Simulation summary

Crystal  Symmetry  Functional  Remark  Highest-frequency Γ mode without LO–TO splitting [1/cm]
monoclinic PtCo3Ge4  C2/m, #12  PBEsol  without LO-TO splitting  319